Calculated properties

With transition-state theory on ωB97M-V//r2SCAN+rVV10, we obtain for the reaction [C6H5N]H* + Ru(EtCp)2 → [C6H5N]Ru(EtCp)* + EtCpH (Ru(EtCp)2 = bis(ethylcyclopentadienyl)ruthenium) at a full inhibitor layer of aniline (bound by aniline + OH* → C6H6N* + H2O; 4.6 per nm²) on OH-covered m-HfO₂(1̄11) (terminal hydroxyls: 2.3 nm⁻², bridging hydroxyls: 2.3 nm⁻²) (lateral cell area 1.31 nm², under 10 Pa of gas) (remark: not checked against measurements; from a constrained structure, not a true saddle; the final products' energy is unknown; with estimated vibrations) a log10 of the net rate per site in s⁻¹ at 150 °C, ignoring competing reactions of -121.6, a log10 of the net rate per site in s⁻¹ at 250 °C, ignoring competing reactions of -98.6 and a log10 of the net rate per site in s⁻¹ at 350 °C, ignoring competing reactions of -82.9. Calculations on the reaction Co(CO)2* + H2 → CoH(CO)2* + H* (with that H on an atom that held the fragment) on TiN(111), with a full layer of O in the places of the next N, and H on one O in three, carrying the product of O-H* + CoCp(CO)2 → O-Co(CO)2* + CpH (lateral cell area 0.93 nm², under 10 Pa of gas) with transition-state theory on r2SCAN+rVV10 (remark: not checked against measurements; includes a rearrangement of the surface; the precursor's own reaction is doubtful; the product can fall back, so it assumes a further step that takes 1 s; with estimated vibrations) yield a log10 of the net rate per site in s⁻¹ at 150 °C, ignoring competing reactions of -16.3, a log10 of the net rate per site in s⁻¹ at 250 °C, ignoring competing reactions of -15.4, a log10 of the net rate per site in s⁻¹ at 350 °C, ignoring competing reactions of -14.7 and a log10 of the net rate per site in s⁻¹ at 450 °C, ignoring competing reactions of -14.3. Calculations on the reaction [C8H17O3P]H* + Hf(NMe2)4 → [C8H17O3P]Hf(NMe2)3* + HNMe2 (Hf(NMe2)4 = tetrakis(dimethylamido)hafnium) at a full inhibitor layer of octylphosphonic acid (bound by OctPO3H2 + OH* → PC8H18O3* + H2O; 4.1 per nm²) on a-SiO₂ slab with 4.1 surface OH per nm² (lateral cell area 1.45 nm², under 10 Pa of gas) with transition-state theory on r2SCAN+rVV10 (remark: not checked against measurements; one patch of a glass that a learned potential made; the slab has a lower form; with estimated vibrations) yield an Arrhenius activation energy of the reaction from the adsorbed state at 250 °C of 1.87 eV, a log10 A (s⁻¹), reaction from the adsorbed state, 250 °C of 9.9, a decadic logarithm of the rate coefficient in s⁻¹ for reaction out of the adsorbed state at 250 °C of -8.1 and a log10 of the fraction of impinging molecules that react at 250 °C of -20.5.